Simulation summary

r²SCAN+rVV10 run on HgBe2Te3 (Cc), neutral Te vacancy, Te-rich finished: formation energy = 2.1 eV
HSE run on RbMoO2(AsO4) (Fddd, #70) finished: calculated band gap = 4.3 eV